| Compound | Space group | Functional | Excess enthalpy over a mechanical mixture of I-42m Hg3ZnSe4 and I-42m Mg3ZnSe4 [meV atom⁻¹] |
|---|---|---|---|
| tetragonal ordered Mg0.5Hg0.25Zn0.25Se | I-4, #82 | HSE12s | 1.307 |